Formula; Case; Theory; Remark; Result
amorphous Ga2O3; O atom (bonded to 3 Ga at 1.86 to 1.91 Å) (the higher in coupling of 2 such), defect-free, quenched sample 2; r²SCAN; "such values missed their lab check; a learned potential made the glass"; "¹⁷O C_Q 6.01 MHz; electric-field-gradient (EFG) asymmetry η 0.23"
formation of [In(C7H5O2)(H2O)5]²⁺ from [In(H2O)6]³⁺ and C7H5O2⁻ in aqueous solution with release of H2O; ligand, in any protonation state: benzoate; PBE0-D3(BJ)/SMD//B3LYP-D4 with no outer waters; "the same calculation in ωB97M-V/SMD missed its lab check; the method's mean absolute error on like measurements is 8.8 log units"; log K for binding at 25 °C 12.8
aqueous cleavage of the Sn-O bond of Sn(CH3)(OH)2-OSn(OH)2CH3 (a cluster model of a tin-oxo resist) by HF2⁻ with NH4⁺; pathway with the new ligand coordinating to the metal first, 3 additional explicit waters, preformed etchant complex at 1 mol/L; PBE0-D3(BJ)/SMD//B3LYP-D4; "this method missed its lab check; includes the metal's uptake of water; the metal may hold too few waters; forms with a further bridge, which can be much lower, were left out"; "Gibbs energy change ΔG for forming the prereaction complex from the separated reactants at 25 °C -5.1 kJ/mol; activation free energy from the separated reactants to the first transition state (Sn–F bond formation) at 25 °C 6.1 kJ/mol; ΔG for forming the first intermediate, with the bond unbroken and a new non-water ligand on the metal, from the separate reactants at 25 °C -32.8 kJ/mol; Gibbs energy of the Sn–F bond-forming transition state (TS2) at 25 °C measured from the reactants at infinite separation 7.4 kJ/mol; ΔG(IM2) relative to isolated reactants (bond unbroken, new metal-bound group other than H₂O, T = 25 °C) -27.5 kJ/mol; Gibbs free energy change at 25 °C from the separated reactants to the third transition state (2 H transfers) -4.1 kJ/mol"
amorphous-phase In2O3; "O atom (of a hydroxyl; neighbours In at 2.23 Å (which has 6 O), In at 2.32 Å (6 O), In at 2.33 Å (6 O); H at 0.970 Å; 0.97 Å from the defect) at interstitial H (charge +1; as a hydroxyl; nearest metals In at 2.5 Å, In at 2.6 Å, In at 2.7 Å, In at 2.8 Å and In at 3.0 Å)"; LAK ΔSCF on r²SCAN geometries; "a learned potential made the glass; without the cell's charged background, about 0.2 eV higher per unit of positive charge"; ΔBE(O 1s) relative to the O mean in the defect-free film 2.06 eV